First-principles data

Crystal; Case; Theory; Remark; Shortest bond from adsorbate Cl to surface Zn [Å]; Shortest bond from adsorbate Si to surface O [Å]; Shortest bond from adsorbate H to surface Zn [Å]; Largest change in Si-Cl bond length on adsorption [Å]; Largest change in Si-H bond length on adsorption [Å]
SiHCl3 adsorbed on bare wurtzite ZnO(10-10); coverage 0.75 per nm², intact; r2SCAN+rVV10; at best metastable, as a reacted form is lower in r2SCAN+rVV10; 2.32; 1.65; 1.65; 0.332; 0.222